{"formula": "amorphous InGaZnO4 (cooled at 270 K/ps)", "case": "O atom (neighbours Ga at 1.92 Å (which has 5 O), Zn at 1.94 Å (4 O), Zn at 2.08 Å (5 O), In at 2.36 Å (6 O)), defect-free, quenched sample 7", "xc": "r²SCAN ΔSCF", "remark": "not checked against measurements; a learned potential made the glass", "core-level O 1s binding-energy shift (relative to its element's mean in the defect-free film) [eV]": -0.28}
{"formula": "Al/Rh-terminated RhAl(110) with adsorbed AlH₃", "xc": "optB88-vdW//rev-vdW-DF2", "remark": "the same calculation in rev-vdW-DF2 missed its lab check", "adsorption energy (negative if bound) [eV]": -3.03, "formation energy (against Al(s) and H2(g)) [eV]": -1.82}
{"formula": "solid Al(C16H27N2)(Me)2 (C16H27N2 has SMILES CC(C)(C)C[N-]c1ccccc1NCC(C)(C)C)", "case": "molecular crystal in the P1̄ structure, primitive cell of 2 formula units", "xc": "r²SCAN-D4//rev-vdW-DF2", "remark": "the same calculation in rev-vdW-DF2 missed its lab check on differences between like compounds", "static sublimation energy (no vibrations) [kJ/mol]": 119.5, "sublimation enthalpy at 298 K (estimated as the static energy minus 2RT) [kJ/mol]": 114.5, "D4 dispersion part of the static sublimation energy [kJ/mol]": 76.2}
{"formula": "alpha-quartz silicon(IV) oxide", "sg": "No. 154", "case": "vacancy-F pair (V(Si)–F(O)), charge 0, spin 1/2, about C1 symmetry, nucleus: O with 2 Si at 1.61 to 1.62 Å, 2.52 Å from the atom with the most spin", "xc": "HSE", "principal ¹⁷O hyperfine value (smallest in size) [MHz]": 7.31, "principal ¹⁷O hyperfine value (middle in size) [MHz]": 7.34, "principal ¹⁷O hyperfine value (largest in size) [MHz]": -23.6, "core-polarization part of the isotropic ¹⁷O hyperfine coupling [MHz]": 8.28}
{"formula": "clean (1̄11)-oriented monoclinic ZrO₂ surface", "case": "N atom (in C2H6N; bonded to 2 C, and to 2 Zr of the surface) of the adsorbed product of the step SiMe3(NMe2) → SiMe3* + NMe2*, surface coverage 0.75 nm⁻²", "xc": "HSE06 ΔSCF on r²SCAN+rVV10 geometries", "remark": "its lab check passed, but had no case like this; the product may have lower forms", "core-level N 1s binding energy (from the vacuum level of the adsorbate-free surface, calibrated to one measured line) [eV]": 402.76}
{"formula": "gas-phase dissociative electron attachment e⁻ + InMe2(SMe) → InMe(SMe) + CH3⁻", "xc": "r²SCAN-D4//ωB97X-D3(BJ)", "remark": "not checked against measurements", "thermochemical threshold energy at 0 K [eV]": 2.50}
{"formula": "aqueous-phase Ge–O bond-breaking reaction between HF and GeH₃-OH", "case": "1 M etchant, 3 more waters treated explicitly, associative channel", "xc": "r²SCAN-D4/SMD//B3LYP-D4", "remark": "this method missed its lab check; in ωB97M-V/SMD it lies below a neighboring minimum, so is no barrier from that side", "Gibbs energy of the first transition state relative to the separated reactants (Ge-F forms and 2 H transfers, 25 °C) [kJ/mol]": 53.0, "Gibbs energy of the second transition state relative to the separated reactants (2 H transfers, 25 °C) [kJ/mol]": 51.8}
{"formula": "a-In–Ga–Zn–O with cation ratio In:Ga:Zn = 1:3:6", "case": "H atom (neighbours Ga at 1.56 Å (which has 3 O), Zn at 2.20 Å (4 O); nearest O at 2.50 and 2.63 Å) at an O vacancy holding one H (charge -1; as H on metal; the missing O was bonded to 2 Ga and 2 Zn; nearest metals Ga at 1.8 Å, Ga at 2.2 Å, Zn at 2.4 Å, Zn at 2.6 Å and Zn at 2.9 Å)", "xc": "LAK on r²SCAN geometries", "remark": "such values missed their lab check, which had only other elements; a learned potential made the glass; metals trap two of the electrons, and in HSE06 such forms are almost never as stable as charge +1", "quadrupole coupling C_Q of ²H [MHz]": 0.078, "field-gradient asymmetry η": 0.14}